DFT results

1. MnVCo6Si4 (C2/m): PBEsol mean Si-site bond distance (CN = 14) 2.568 Å